Computed values

Compound, Space group, System, Functional, Remark, Result
θ-Al2O3, C2/m, "Ga on Al's site next to N on O's site, in its lowest form at each charge", HSE06, not checked against measurements, "change in formation energy at a hydrostatic volume change of -1.5% (charge -1, Fermi level at the valence band top) 116 meV; change in formation energy at a hydrostatic volume change of +1.5% (charge -1, Fermi level at the valence band top) -114 meV; change in formation energy at -2% biaxial strain in the (001) plane (charge -1, Fermi level at the valence band top) 254 meV; change in formation energy at +2% biaxial strain in the (001) plane (charge -1, Fermi level at the valence band top) -240 meV; change in formation energy at -1% strain under uniaxial stress along [100] (charge -1, Fermi level at the valence band top) 40 meV; change in formation energy at +1% strain under uniaxial stress along [100] (charge -1, Fermi level at the valence band top) -39 meV"
m-HfO2, -, "N replacing O complexed with S replacing O (NO–SO), ground-state structure at each charge state q", HSE06, not checked against measurements, "change in formation energy at a hydrostatic volume change of -1.5% (charge -1, Fermi level at the valence band top) 126 meV; change in formation energy at a hydrostatic volume change of +1.5% (charge -1, Fermi level at the valence band top) -128 meV; change in formation energy at -2% biaxial strain in the (001) plane (charge -1, Fermi level at the valence band top) 749 meV; change in formation energy at +2% biaxial strain in the (001) plane (charge -1, Fermi level at the valence band top) -628 meV; change in formation energy at -1% strain under uniaxial stress along [100] (charge -1, Fermi level at the valence band top) 65 meV; change in formation energy at +1% strain under uniaxial stress along [100] (charge -1, Fermi level at the valence band top) -69 meV"
monoclinic Ga2O3, -, "N replacing O complexed with a Ga self-interstitial (N_O–Ga_i), ground-state structure at each charge state q", HSE06, not checked against measurements, change in formation energy at a hydrostatic volume change of -1.5% (charge 0) 373 meV; change in formation energy at -2% biaxial strain in the (001) plane (charge 0) 530 meV; change in formation energy at -1% strain under uniaxial stress along [100] (charge 0) 65 meV
wurtzite GaN, P63mc, "Ca on Ga's site next to interstitial H, in its lowest form at each charge", HSE06, not checked against measurements, "change in formation energy at a hydrostatic volume change of -1.5% (charge +1, Fermi level at the valence band top) 260 meV; change in formation energy at a hydrostatic volume change of +1.5% (charge +1, Fermi level at the valence band top) -256 meV; change in formation energy at -1% strain under uniaxial stress along [100] in the most favourable orientation (charge +1, Fermi level at the valence band top) 135 meV; change in formation energy at +1% strain under uniaxial stress along [100] in the most favourable orientation (charge +1, Fermi level at the valence band top) -79 meV"
HfSiO4, #141, "La replacing Hf complexed with a Si-on-Hf antisite defect (LaHf–SiHf), ground-state structure at each charge state q", HSE06, the supercell may bias an open shell's anisotropy; not checked against measurements, "change in formation energy at a hydrostatic volume change of -1.5% (charge -2, Fermi level at the valence band top) 447 meV; change in formation energy at a hydrostatic volume change of +1.5% (charge -2, Fermi level at the valence band top) -471 meV; change in formation energy at +2% biaxial strain in the (001) plane (charge -2, Fermi level at the valence band top) -945 meV; change in formation energy at -1% strain under uniaxial stress along [100] in the most favourable orientation (charge -2, Fermi level at the valence band top) 194 meV; change in formation energy at +1% strain under uniaxial stress along [100] in the most favourable orientation (charge -2, Fermi level at the valence band top) -222 meV"
wurtzite AlN, #186, "Sc replacing Al complexed with Si replacing Al (ScAl–SiAl), ground-state structure at each charge state q", HSE06, not checked against measurements, "change in formation energy at a hydrostatic volume change of -1.5% (charge +1, Fermi level at the valence band top) 70 meV; change in formation energy at a hydrostatic volume change of +1.5% (charge +1, Fermi level at the valence band top) -67 meV; change in formation energy at -2% biaxial strain in the (001) plane (charge +1, Fermi level at the valence band top) 50 meV; change in formation energy at +2% biaxial strain in the (001) plane (charge +1, Fermi level at the valence band top) -54 meV; change in formation energy at -1% strain under uniaxial stress along [100] in the most favourable orientation (charge +1, Fermi level at the valence band top) -5 meV; change in formation energy at +1% strain under uniaxial stress along [100] in the most favourable orientation (charge +1, Fermi level at the valence band top) -24 meV"
β-Si3N4, P63/m, "B on Si's site next to Mg on Si's site, in its lowest form at each charge", HSE06, the supercell may bias an open shell's anisotropy; not checked against measurements, "change in formation energy at a hydrostatic volume change of -1.5% (charge -2, Fermi level at the valence band top) 70 meV; change in formation energy at a hydrostatic volume change of +1.5% (charge -2, Fermi level at the valence band top) -80 meV; change in formation energy at -2% biaxial strain in the (001) plane (charge -2, Fermi level at the valence band top) 78 meV; change in formation energy at +2% biaxial strain in the (001) plane (charge -2, Fermi level at the valence band top) -220 meV; change in formation energy at -1% strain under uniaxial stress along [100] in the most favourable orientation (charge -2, Fermi level at the valence band top) -35 meV; change in formation energy at +1% strain under uniaxial stress along [100] in the most favourable orientation (charge -2, Fermi level at the valence band top) -78 meV"
4H-SiC, #186, "B replacing Si complexed with N replacing C (BSi–NC), ground-state structure at each charge state q", HSE06, not checked against measurements, change in formation energy at a hydrostatic volume change of -1.5% (charge 0) -161 meV; change in formation energy at a hydrostatic volume change of +1.5% (charge 0) 150 meV; change in formation energy at -2% biaxial strain in the (001) plane (charge 0) -621 meV; change in formation energy at +2% biaxial strain in the (001) plane (charge 0) 573 meV; change in formation energy at -1% strain under uniaxial stress along [100] (charge 0) -120 meV; change in formation energy at +1% strain under uniaxial stress along [100] (charge 0) 117 meV
α-quartz SiO2, P3221, "Al on Si's site next to Mg on Si's site, in its lowest form at each charge", HSE06, the pair may not be bound; the supercell may bias an open shell's anisotropy; not checked against measurements, "change in formation energy at a hydrostatic volume change of -1.5% (charge -2, Fermi level at the valence band top) 78 meV; change in formation energy at a hydrostatic volume change of +1.5% (charge -2, Fermi level at the valence band top) -80 meV; change in formation energy at -2% biaxial strain in the (001) plane (charge -2, Fermi level at the valence band top) 236 meV; change in formation energy at +2% biaxial strain in the (001) plane (charge -2, Fermi level at the valence band top) -272 meV; change in formation energy at -1% strain under uniaxial stress along [100] in the most favourable orientation (charge -2, Fermi level at the valence band top) 30 meV; change in formation energy at +1% strain under uniaxial stress along [100] in the most favourable orientation (charge -2, Fermi level at the valence band top) -109 meV"
cubic Y2O3, -, "Ca replacing Y complexed with Hf replacing Y (CaY–HfY), ground-state structure at each charge state q", HSE06, the supercell may bias an open shell's anisotropy; not checked against measurements, "change in formation energy at a hydrostatic volume change of -1.5% (charge +1, Fermi level at the valence band top) -64 meV; change in formation energy at a hydrostatic volume change of +1.5% (charge +1, Fermi level at the valence band top) 59 meV; change in formation energy at -2% biaxial strain in the (001) plane in the most favourable orientation (charge +1, Fermi level at the valence band top) -105 meV; change in formation energy at +2% biaxial strain in the (001) plane in the most favourable orientation (charge +1, Fermi level at the valence band top) 58 meV; change in formation energy at -1% strain under uniaxial stress along [110] in the most favourable orientation (charge +1, Fermi level at the valence band top) -42 meV; change in formation energy at +1% strain under uniaxial stress along [110] in the most favourable orientation (charge +1, Fermi level at the valence band top) 3 meV"
hexagonal La2O3, -, "Y replacing La complexed with Y replacing La (YLa–YLa), ground-state structure at each charge state q", HSE06, not checked against measurements, change in formation energy at a hydrostatic volume change of -1.5% (charge 0) -156 meV; change in formation energy at a hydrostatic volume change of +1.5% (charge 0) 146 meV; change in formation energy at -2% biaxial strain in the (001) plane (charge 0) -321 meV; change in formation energy at +2% biaxial strain in the (001) plane (charge 0) 246 meV; change in formation energy at -1% strain under uniaxial stress along [100] in the most favourable orientation (charge 0) -35 meV; change in formation energy at +1% strain under uniaxial stress along [100] in the most favourable orientation (charge 0) 17 meV
monoclinic ZrO2, P21/c, "N on O's site next to Sr on Zr's site, in its lowest form at each charge", HSE06, not checked against measurements, "change in formation energy at a hydrostatic volume change of -1.5% (charge +3, Fermi level at the valence band top) 252 meV; change in formation energy at a hydrostatic volume change of +1.5% (charge +3, Fermi level at the valence band top) -289 meV; change in formation energy at -2% biaxial strain in the (001) plane (charge +3, Fermi level at the valence band top) 236 meV; change in formation energy at +2% biaxial strain in the (001) plane (charge +3, Fermi level at the valence band top) -502 meV; change in formation energy at -1% strain under uniaxial stress along [100] (charge +3, Fermi level at the valence band top) 33 meV; change in formation energy at +1% strain under uniaxial stress along [100] (charge +3, Fermi level at the valence band top) -65 meV"